First-principles data

Sc3GaAl3N7 in R3m, +2% uniaxial strain along [1-100], other dimensions held
functional: r²SCAN
remark: doubtful
electron band mass: 0.48 m_0

Cl₆CrMn₂ in C2/m
functional: r²SCAN+rVV10
magnetization M: 1.56 Bohr magnetons per atom

KLi₄Rb₃Te₄ in Amm2
functional: HISS
calculated bandgap energy: 3.42 eV

PuRh3 in Pm-3m, +2.4% biaxial strain in the (111) plane
functional: PBEsol
remark: without LO-TO splitting
top zone-centre optical mode: 183 cm⁻¹

H₆NiRb₃ in Fm3̄m
functional: MACE-MPA-0 (machine-learned potential)
Hill-averaged shear modulus G_H: 6.20 GPa
Young's modulus (Voigt–Reuss–Hill average): 16.25 GPa
C11: 25.00 GPa
C12: 9.03 GPa
C44: 5.22 GPa
Poisson's ratio ν_H in the Hill approximation: 0.311

C₁₂H₁₂Br₄CuN₂ in P1̄, at the lattice parameters of C₁₂H₁₂Cl₄CuN₂
functional: rVV10
remark: doubtful: a missing or small moment may come from starting with too little spin, or none
electronic DOS in a window of about ±0.4 eV centered on the Fermi energy: 0.082 states/eV per atom

Cu₂GaInSe₄ in I4̄
functional: PBEsol
incompressibility: 25 GPa

Al₂C₂CrHf₃ in P3m1
functional: PBEsol+DMFT
largest paramagnetic-state d-shell local moment at long times: 0.666 Bohr magnetons
largest instantaneous d-electron local moment: 2.099 Bohr magnetons
quasiparticle mass enhancement: 1.359